DFT results

- Fe1 Ga1 Hf1 Ir1 (space group F-43m, No. 216): vdW-DF-cx density of states N(E) averaged over approximately EF ± 0.4 eV 0.333 states/eV per atom
- Ag1 Co8 Fe1 (space group P2/m, No. 10), superlattice period 1 + 1: r²SCAN density of states N(E) averaged over approximately EF ± 0.4 eV 0.716 states/eV per atom, spin polarization near the Fermi level -63.87 %, largest atomic spin magnetic moment 2.999 Bohr magnetons
- Co1 In4 Rh1 (space group Pmmm, No. 47), superlattice period 1 + 1: HSE06 density of states N(E) averaged over approximately EF ± 0.4 eV 0.399 states/eV per atom
- CrFeSi2 (space group Fm-3m): PBEsol density of states N(E) averaged over approximately EF ± 0.4 eV 1.037 states/eV per atom, spin polarization near the Fermi level -40.22 %, largest atomic spin magnetic moment 0.823 Bohr magnetons, E_MAE (easy axis > 0) 0.000 meV/atom, volumetric magnetocrystalline anisotropy Kmc (positive for easy axis, negative for easy plane) 0.000 MJ/m³, atomic orbital magnetic moment (most magnetic element) 0.018 Bohr magnetons
- Ba2Sr2Hg3Ga (space group Pm), 2 + 2 superlattice: PBEsol density of states N(E) averaged over approximately EF ± 0.4 eV 0.811 states/eV per atom
- Zr4CuZnGa2 (space group R-3m): SCAN density of states N(E) averaged over approximately EF ± 0.4 eV 0.632 states/eV per atom
- Ag1 Cs1 F5 K1 (space group Pmm2, No. 25), superlattice period 2 + 2: optPBE-vdW density of states N(E) averaged over approximately EF ± 0.4 eV 0.440 states/eV per atom
- Al1 Hf3 (space group Pmmn, No. 59): LDA density of states N(E) averaged over approximately EF ± 0.4 eV 0.836 states/eV per atom
- Ga1 Ir2 W1 (space group P4/mmm, No. 123): r²SCAN density of states N(E) averaged over approximately EF ± 0.4 eV 0.348 states/eV per atom
- Co1 Fe1 Si1 Zn1 (space group P4/mmm, No. 123), superlattice period 1 + 1: WC density of states N(E) averaged over approximately EF ± 0.4 eV 0.952 states/eV per atom
- Ag1 Au1 V1 (space group Cm, No. 8), superlattice period 1 + 1: HSE06 density of states N(E) averaged over approximately EF ± 0.4 eV 0.301 states/eV per atom
- MoWCo8Pt2 (space group P-4m2), 1 + 1 superlattice: PBEsol density of states N(E) averaged over approximately EF ± 0.4 eV 1.456 states/eV per atom, spin polarization near the Fermi level -44.18 %, largest atomic spin magnetic moment 0.772 Bohr magnetons
- Cr2 Re1 Ta4 W1 (space group Pmm2, No. 25): HISS+SOC density of states N(E) averaged over approximately EF ± 0.4 eV 0.467 states/eV per atom
- CsCl-type VRu: LDA density of states N(E) averaged over approximately EF ± 0.4 eV 1.578 states/eV per atom
- TiMoSe2Te2 (space group P3m1): LDA density of states N(E) averaged over approximately EF ± 0.4 eV 0.503 states/eV per atom
- TiNb (space group P-3m1), 2 + 2 superlattice: r²SCAN+rVV10 density of states N(E) averaged over approximately EF ± 0.4 eV 1.271 states/eV per atom
- SrNiCuAu (space group Pm), 1 + 1 superlattice: LAK (remark: doubtful: the average over energy may be far from the value at the Fermi level itself, and can even change the other way) density of states N(E) averaged over approximately EF ± 0.4 eV 0.524 states/eV per atom
- Ca1 Rh1 Si1 (space group P4/nmm, No. 129): r²SCAN density of states N(E) averaged over approximately EF ± 0.4 eV 0.490 states/eV per atom
- Al2 B2 N3 Sb1 (space group R3m, No. 160): GAM density of states N(E) averaged over approximately EF ± 0.4 eV 0.104 states/eV per atom
- Ag2 Cd1 Pd1 Y4 (space group P4/mmm, No. 123), superlattice period 1 + 1: r²SCAN density of states N(E) averaged over approximately EF ± 0.4 eV 0.653 states/eV per atom
- NiSnSb2 (space group P3m1): WC density of states N(E) averaged over approximately EF ± 0.4 eV 0.604 states/eV per atom
- Ga1 Ge1 Ir2 (space group Pmc2_1, No. 26), superlattice period 1 + 1: PBEsol density of states N(E) averaged over approximately EF ± 0.4 eV 0.332 states/eV per atom
- Pd1 Se1 Te1 (space group P3m1, No. 156), superlattice period 3 + 3: HSEsol density of states N(E) averaged over approximately EF ± 0.4 eV 0.387 states/eV per atom
- NiAs-type AlAs (space group P63/mmc): r²SCAN+D3(BJ) density of states N(E) averaged over approximately EF ± 0.4 eV 0.189 states/eV per atom